{"compound": "VCdTlO4", "space_group": "Cc, #9", "method": "r2SCAN", "magnetic moment [μB per atom]": 0.0}
{"compound": "Bi4Pt3Se3", "space_group": "P31m", "method": "r2SCAN+rVV10", "magnetic moment [μB per atom]": 0.0}
{"compound": "calcium ferrate(IV)", "space_group": "Pnma, #62", "method": "PBE", "magnetic moment [μB per atom]": 0.7}
{"compound": "Cs2AsF7", "space_group": "R-3, #148", "method": "r2SCAN", "magnetic moment [μB per atom]": 0.0}
{"compound": "VThO4", "space_group": "P4/nmm, #129", "method": "r2SCAN+U", "magnetic moment [μB per atom]": 0.0}
{"compound": "Ti2BaSe4", "space_group": "P-1, #2", "method": "r2SCAN", "magnetic moment [μB per atom]": 0.3}
{"compound": "AcCuSn", "space_group": "P63/mmc", "method": "r2SCAN", "magnetic moment [μB per atom]": 0.0}
{"compound": "Co7La2O2S8", "space_group": "P-4m2, #115", "method": "r2SCAN", "magnetic moment [μB per atom]": 0.0}
{"compound": "ZnRhEr", "space_group": "Pnma, #62", "method": "r2SCAN", "remark": "4f moments left out", "magnetic moment [μB per atom]": 0.0}
{"compound": "InYb2", "space_group": "Pnma, #62", "method": "r2SCAN", "magnetic moment [μB per atom]": 0.0}
{"compound": "Na2MnCl6", "space_group": "R-3", "method": "r2SCAN+rVV10", "magnetic moment [μB per atom]": 0.3}
{"compound": "Pd3Mn", "space_group": "Fm-3m, #225", "method": "r2SCAN", "magnetic moment [μB per atom]": 0.0}
{"compound": "V7Ti2O11", "space_group": "P1, #1", "method": "r2SCAN+U", "magnetic moment [μB per atom]": 0.1}
{"compound": "NiLuC", "space_group": "P42/mmc, #131", "method": "r2SCAN", "magnetic moment [μB per atom]": 0.0}
{"compound": "cobalt(II) sulfide", "space_group": "F-43m, #216", "method": "r2SCAN", "magnetic moment [μB per atom]": 0.0}
{"compound": "Ti5As3", "space_group": "P63/mcm, #193", "method": "PBE", "magnetic moment [μB per atom]": 0.0}
{"compound": "Co4Sr4O11", "space_group": "R-3m, #166", "method": "r2SCAN+U", "magnetic moment [μB per atom]": 0.3}
{"compound": "AlZnV4Nb2", "space_group": "R-3m, #166", "method": "r2SCAN", "magnetic moment [μB per atom]": 0.0}
{"compound": "La3EuSb2Te3", "space_group": "P63/mcm", "method": "PBE", "magnetic moment [μB per atom]": 0.8}
{"compound": "HgTi2N2Cl4", "space_group": "P21/c", "method": "r2SCAN", "magnetic moment [μB per atom]": 0.0}
{"compound": "KFeO2", "space_group": "I-4", "method": "r2SCAN+U", "magnetic moment [μB per atom]": 0.0}
{"compound": "Au5Rb", "space_group": "P6/mmm, #191", "method": "r2SCAN", "magnetic moment [μB per atom]": 0.0}
{"compound": "FeNiS4", "space_group": "P21/c, #14", "method": "PBE", "magnetic moment [μB per atom]": 0.0}
{"compound": "beryllium chloride", "space_group": "P21/c, #14", "method": "r2SCAN+rVV10", "magnetic moment [μB per atom]": 0.0}